Calculated properties

According to DFT-r2SCAN, a (010)-oriented surface of Mo2WTa3 (space group Amm2, no. 38) (thickness t = 8.0 Å) has a ⟨d_NN⟩ of 2.594 Å, a z_max − z_min of the slab's atomic positions of 6.275 Å and a min. internuclear distance of 2.442 Å.

At the PBE+D3(BJ) level, Cr substituting for Mo in MoSSe (space group P-3m1) (under -3% of biaxial strain in the (0001) plane (on the ordered crystal's own axes), 1 in 8) (remark: doubtful) shows a substitutional energy of 0.59 eV.

At the DFT-PBE level, a neutral In vacancy (V_In) in GaIn2As3 (space group I-4m2, no. 119) (30-atom simulation cell) shows a calculated energy separation between the highest filled and lowest empty states of 0.000 eV.

According to DFT (LDA), GeSi2N4 (space group P21/m) (remark: doubtful) has a formation energy from the elements of -1.04 eV/atom.